[r2SCAN] triclinic Rh18B11 [P1]: density = 10.29 g/cm³, energy above competing phases = 31 meV/atom, cohesive energy = 6.05 eV/atom, states at Fermi level = 0.67 per eV per atom
[r2SCAN+rVV10] Hf2TaMn3 [Pbcm]: density = 11.82 g/cm³, energy above competing phases = 38 meV/atom, cohesive energy = 5.47 eV/atom, states at Fermi level = 0.64 per eV per atom
[r2SCAN+rVV10] monoclinic Ca2MgCu2 [C2/c]: density = 3.37 g/cm³, energy above competing phases = 21 meV/atom, cohesive energy = 2.98 eV/atom, states at Fermi level = 0.53 per eV per atom
[r2SCAN] triclinic Ca10AlTi8TaSi10O50 [P-1]: density = 3.74 g/cm³, energy above competing phases = 1 meV/atom, cohesive energy = 6.55 eV/atom
[r2SCAN+rVV10] rhombohedral Hf3O [R-3c]: density = 13.49 g/cm³, energy above competing phases = -2 meV/atom, cohesive energy = 7.23 eV/atom, states at Fermi level = 0.25 per eV per atom
[r2SCAN] cubic V6AlSn [Pm-3], spin-paired calculation: density = 6.52 g/cm³, cohesive energy = 4.48 eV/atom, states at Fermi level = 1.991 per eV per atom
[r2SCAN] tetragonal Fe4Ni5 [I4/mmm]: density = 8.53 g/cm³, energy above competing phases = 30 meV/atom, cohesive energy = 4.74 eV/atom, states at Fermi level = 0.98 per eV per atom
[PBE0] Ca7MgF16 [F-43m], no spin: density = 3.15 g/cm³
[r2SCAN] ZnGeTeO6 [P42nm]: density = 6.41 g/cm³, energy above competing phases = 10 meV/atom, cohesive energy = 4.17 eV/atom
[r2SCAN] orthorhombic KGaSb4 [Pnma]: density = 4.92 g/cm³, energy above competing phases = -45 meV/atom, cohesive energy = 2.63 eV/atom
[r2SCAN+rVV10] Ag8Cd3Ge4TaTe12Se4 [Cm]: density = 6.01 g/cm³, energy above competing phases = 102 meV/atom, cohesive energy = 3.10 eV/atom, states at Fermi level = 0.10 per eV per atom
[r2SCAN] monoclinic HgAu4Ge2S7 [Cc]: density = 6.96 g/cm³, energy above competing phases = 110 meV/atom, cohesive energy = 3.19 eV/atom
[r2SCAN+U] tetragonal NiTiTeO6 [P4_2nm]: density = 5.67 g/cm³, energy above competing phases = -28 meV/atom
[rev-vdW-DF2] rhombohedral MgIn2Te4 [R-3m]: density = 5.24 g/cm³, energy above competing phases = 13 meV/atom; vs lab value: MgIn2Te4 (β-Cu2HgI4 type, I-42m): density 5.39 g/cm³
[r2SCAN+D4] Th2CI3 [C2/m]: density = 7.01 g/cm³, energy above competing phases = -25 meV/atom, states at Fermi level = 0.19 per eV per atom
[r2SCAN] monoclinic MnAl2Si [P2_1/c]: density = 3.84 g/cm³, cohesive energy = 3.93 eV/atom
[r2SCAN] monoclinic IrCu2 [C2/m]: density = 14.08 g/cm³, energy above competing phases = 46 meV/atom, cohesive energy = 4.91 eV/atom, states at Fermi level = 0.52 per eV per atom
[r2SCAN] Ca8Nb7VO24(O2)4 [P1]: density = 3.81 g/cm³, energy above competing phases = 76 meV/atom, cohesive energy = 6.12 eV/atom
[r2SCAN] orthorhombic HeTi6Cr6As6 [Amm2], spin-paired calculation: density = 6.75 g/cm³, cohesive energy = 3.84 eV/atom, states at Fermi level = 0.494 per eV per atom
[r2SCAN+rVV10] rhombohedral PbBi2Se4 [R-3m]: density = 7.70 g/cm³, energy above competing phases = 1 meV/atom, cohesive energy = 3.22 eV/atom
[r2SCAN] trigonal ordered Mg0.2Cd0.8O [P3m1]: density = 5.96 g/cm³, energy above competing phases = 118 meV/atom, cohesive energy = 3.50 eV/atom
[HSE06] triclinic Ga27Sb26N [P1]: density = 5.57 g/cm³, energy above competing phases = 46 meV/atom
[r2SCAN] monoclinic VP4 [C2/c]: density = 3.50 g/cm³, cohesive energy = 4.09 eV/atom
[r2SCAN] rhombohedral Y3HfN4 [R-3m]: density = 7.59 g/cm³, energy above competing phases = 15 meV/atom, cohesive energy = 6.70 eV/atom, states at Fermi level = 0.15 per eV per atom
[r2SCAN+rVV10] trigonal CdSb2 [P-3m1]: density = 7.13 g/cm³, energy above competing phases = 108 meV/atom, cohesive energy = 2.25 eV/atom, states at Fermi level = 0.41 per eV per atom
[r2SCAN] cubic Pt2Sc2O7 [Fd-3m]: density = 8.20 g/cm³, energy above competing phases = -57 meV/atom, cohesive energy = 5.72 eV/atom
[r2SCAN] hexagonal ZrZn3 [P6_3/mmc]: density = 7.45 g/cm³, energy above competing phases = -4 meV/atom, cohesive energy = 2.85 eV/atom, states at Fermi level = 0.42 per eV per atom
[r2SCAN+rVV10] tetragonal Na2ZnCl2F2 [I4/mmm]: density = 3.17 g/cm³, energy above competing phases = 30 meV/atom, cohesive energy = 3.52 eV/atom
[r2SCAN] orthorhombic ordered TlSe0.5S0.5 [Fmmm]: density = 7.67 g/cm³, energy above competing phases = 10 meV/atom, cohesive energy = 2.75 eV/atom
[r2SCAN+rVV10] tetragonal MgPtIn4 [I4/mcm]: density = 8.63 g/cm³, energy above competing phases = -5 meV/atom, cohesive energy = 3.45 eV/atom, states at Fermi level = 0.37 per eV per atom
[r2SCAN] monoclinic Ca3Al8ZrO16 [Cm]: density = 3.94 g/cm³, energy above competing phases = 94 meV/atom, cohesive energy = 6.28 eV/atom
[r2SCAN] tetragonal La2InO2 [I4/mmm]: density = 5.93 g/cm³, energy above competing phases = 20 meV/atom, cohesive energy = 5.85 eV/atom